Task: estimate the DFT-PBE result for the (210) surface of B2 CoAl in Pm-3m (no spin).
Answer: work function 4.33 eV

Task: estimate the VASP (PBEsol, Makov-Payne) result for 3-fold coordinated VO with a neighboring La atom in HfO₂ for Δμ(O) = −3.9 eV (remark: Fermi level 2 eV below the conduction edge).
Answer: formation energy 2.10 eV

Task: estimate the VASP (PBEsol) result for GaAs doped to 10^16.87 cm⁻³ with magnesium, grown at 1000 °C in 10^−2 bar of hydrogen with the anion chemical potential a fraction 0 of the way from the anion-poor to the anion-rich limit, and subsequently annealed at 500 °C (remark: in holes, at the solubility limit).
Answer: log10 of the doping limit per cm³ 19.75

Task: estimate the HSE06, with the vacuum from r2SCAN+rVV10 result for the (10-14) surface of TlYS2 in R-3m.
Answer: ionisation energy by HSE06 4.47 eV and electron affinity by HSE06 2.42 eV

Task: estimate the r2SCAN+rVV10 result for ZnInAlSe4 in R3m.
Answer: formation energy -0.77 eV per atom

When Se2Ti (hexagonal, P-3m1) is measured, the density is 5.26 g/cm³.
Task: estimate the rev-vdW-DF2 result for hexagonal Se₂Ti in #186.
Answer: density 5.20 g/cm³, energy above competing phases 9 meV/atom and states at Fermi level 0.33 per eV per atom

Task: estimate the DFT code (r2SCAN) result for the cation-first junction between Ga₃InAs₄ and underlying GaAs held at −0.4% strain (remark: positive if it keeps its carrier in the second material).
Answer: conduction band offset -0.232 eV

Task: estimate the DFT code (PBEsol) result for C: diamond with 4 H added, in charge state −1, structure 3a6ad1.
Answer: energy from the start -5.35 eV

Q: What does r2SCAN+rVV10 give for rhombohedral GeNa₂Pd₃ in #166?
A: The volume is 17.2 Å³ per atom.

Task: estimate the r2SCAN+rVV10 result for orthorhombic CsLaTe₃Zn in #63.
Answer: net magnetic moment 0.00 μB per atom

Q: What does r2SCAN+rVV10 give for tetragonal Al₂CsPd₄Te₂ in #139?
A: The volume is 22.3 Å³ per atom.

Task: estimate the DFT-r2SCAN result for the (0001) surface of CaNiAl4Si2 in P-3m1 (no spin).
Answer: work function 2.26 eV

In the lab, PtS2 (P-3m1) shows a formation enthalpy of -26.64 kcal/mol (298 K).
Q: What does r2SCAN+D4 give for monoclinic PtS₂ in #14?
A: The formation energy is -0.40 eV per atom.

Experimentally, CuFeS2 (I-42d) has a band gap of 0.53 eV (chalcopyrite, 298 K).
Task: estimate the r2SCAN+rVV10 result for CuFeS2 in I-42d.
Answer: computed band gap 0.47 eV

Q: What does HSE06+D3 give for orthorhombic Cu₂GeS₄Tl₂ in #49?
A: The computed least direct gap is 1.29 eV, the density is 6.67 g/cm³ and the energy above competing phases is 32 meV/atom.

Task: estimate the r2SCAN+D4 result for AlSb.
Answer: net magnetic moment 0.00 μB per atom

Task: estimate the DFT-r2SCAN result for rhombohedral B₃Cl₃K in #148.
Answer: volume 24.0 Å³ per atom

Q: What does DFT-HSE06 give for rhombohedral ordered CdBr₁.₅Cl₀.₅ in #166?
A: The computed least direct gap is 4.09 eV.

Q: What does RPBE give for tetragonal EuGe₂Ni₂ (001) in #139?
A: The adsorption energy of H by RPBE is -0.09 eV, the adsorption energy of N by RPBE is -0.07 eV and the adsorption energy of H less that of N by RPBE is -0.02 eV.

Q: What does r2SCAN+rVV10 give for orthorhombic As₂PtRb₂ in #63?
A: The net magnetic moment is 0.00 μB per atom.

Task: estimate the DFT-HSE06 result for rhombohedral B₂Hg₃O₆ in #167.
Answer: computed band gap 4.07 eV

Task: estimate the DFT-r2SCAN result for ZnPdCl4 in C2/c.
Answer: density 3.50 g/cm³, energy above competing phases 21 meV/atom and cohesive energy 2.80 eV/atom

Q: What does VASP (LDA) give for knock-on displacement of In in InAs at a strain of −1.5%?
A: The displacement threshold is 8.96 eV, the barrier against return is 0.558 eV and the pair's relaxation volume is -16.9 Å³.

Task: estimate the DFT-r2SCAN result for tetragonal OPaSe in #129.
Answer: volume 18.2 Å³ per atom